DFT results

According to r2SCAN, trigonal SrSc8Hf9N18 (P-31m, no. 162) has a ΔE_f of -2.0 eV/atom.

According to r2SCAN, orthorhombic Sc5Si6 (Cmmm, no. 65) has a ΔE_f of -0.8 eV/atom.

At the r2SCAN level, the tetragonal RbSrRu4As4(001) surface (P4/mmm, no. 123) shows a specific surface energy of 0.4 J m-2.

According to r2SCAN, orthorhombic Sc3As2S (Immm, no. 71) has an incompressibility of 95 GPa.

According to r2SCAN, ScMn5Ga7 (Imm2) (remark: the magnetic order is undecided) has a maximum on-site magnetic moment of 3.52 μB, a saturation magnetic polarisation J_s of 0.00 T, an abs(P(E_F)) of 0.00 % and a FM stabilisation energy against the most favourable competing order of -55 meV per magnetic atom.

According to r2SCAN, NaCl-type americium monotelluride has a volumetric mass density of 9.06 g/cm³, a decomposition energy (negative if stable) of -175 meV atom⁻¹, an energy of cohesion of 4.00 eV/atom and a N(E_F) of 0.17 per eV per atom.

According to r2SCAN, monoclinic CaSmAlGeO6 (Pc, no. 7) has a decomposition energy (negative if stable) of 36 meV atom⁻¹.

At the r2SCAN level, Ca2PtSi3 (P6/mmm) shows an incompressibility of 81 GPa.